Calculated properties

When P63/mmc V2AlC(0001) on P63/mmc MoSe2(0001) is calculated with r²SCAN+rVV10, the shortest interatomic distance across the interface is 2.41 Å and the interface dipole (ID) is 0.37 eV.
When Mg in place of Ga or In at the interface of In0.5Ga0.5P on GaAs(001) (1.56×10¹⁴ per cm²) is calculated with r²SCAN, the energy difference ΔE (Ga site in the bulk-like region of GaAs minus main interfacial site) is 0.17 eV, the energy change on moving the impurity from the main interface site to the gallium site in the eighth atomic layer of GaAs is 0.17 eV, the ΔE vs. main interface site (Ga site, GaAs atomic layer 4) is 0.14 eV, the ΔE (substituting for Ga in GaAs atomic layer 2, relative to the main interface site) is 0.11 eV, the total energy with the impurity replacing In in the first atomic layer of In₀.₅Ga₀.₅P minus that with it at the main interface site is 0.14 eV and the total energy with the impurity replacing Ga in the first atomic layer of In₀.₅Ga₀.₅P minus that with it at the main interface site is 0.00 eV.
When a rhombohedral MgPdF₆(01-12)/monoclinic tantalum oxynitride (100) heterostructure is calculated with r²SCAN+rVV10 with HSE06 band edges, the valence band offset ΔEv (positive if lower in the substrate) is -2.46 eV and the conduction band offset ΔEc (positive if lower in the substrate) is -1.30 eV.
We ran r²SCAN+rVV10 with HSE06 band edges on P-6m2 WN(10-10) on P42/mnm GeO2(100) (remark: this method failed a lab check: a barrier's change between two metals on one substrate) and found that its electron injection barrier is 0.03 eV and its hole injection barrier is 3.72 eV.
We ran r²SCAN+rVV10 on the rhombohedral lanthanum aluminate (10-14)/orthorhombic ruthenium diantimonide (110) interface and found that its interface separation energy is 0.62 J/m^2, its shortest interatomic distance across the interface is 2.10 Å and its interface dipole (ID) is -0.74 eV.
We ran r²SCAN with HSE06 band edges on a cobalt disilicide contact to silicon(110), with segregated F (remark: this method failed its lab check) and found that its electron injection barrier is 0.43 eV and its hole injection barrier is 0.69 eV.
We ran r²SCAN+rVV10 with HSE06 band edges on a film of delafossite PtCoO₂(01-12) on rhombohedral ScAlCO(10-11) (remark: this method failed a lab check: a barrier's change between two metals on one substrate) and found that its electron injection barrier is 1.13 eV and its hole injection barrier is 0.04 eV.
When In0.3125Ga0.6875As0.375Sb0.625/InAs on InAs(001) is calculated with HSE06 with spin–orbit coupling, the conduction band offset ΔEc (positive if lower in the first layer) is -0.449 eV, the valence band offset ΔEv (positive if lower in the second layer) is 0.440 eV, the theoretical band gap Eg of the first layer is 0.308 eV and the theoretical band gap Eg of the second layer is 0.300 eV.
We ran r²SCAN+rVV10 on the cubic magnesium stannide (110)/orthorhombic magnesium heptaboride (010) interface and found that its interface separation energy is 2.01 J/m^2, its shortest interatomic distance across the interface is 2.25 Å and its interface dipole (ID) is 0.70 eV.
When a cubic zinc gallate (110)/half-Heusler niobium iron antimonide (110) heterostructure is calculated with r²SCAN+rVV10 with HSE06 band edges, the valence band offset ΔEv (positive if lower in the substrate) is -3.12 eV and the conduction band offset ΔEc (positive if lower in the substrate) is 0.04 eV.
We ran r²SCAN+rVV10 with HSE06 band edges on an orthorhombic lanthanum lutetium oxide (100)/double perovskite tricalcium tungstate (10-1) heterostructure and found that its valence band offset ΔEv (positive if lower in the substrate) is 0.39 eV and its conduction band offset ΔEc (positive if lower in the substrate) is 2.33 eV.
We ran r²SCAN+rVV10 on the B1 lithium fluoride (100)/cubic gallium phosphide (100) interface and found that its interface separation energy is 0.39 J/m^2, its shortest interatomic distance across the interface is 2.19 Å and its interface dipole (ID) is -1.46 eV.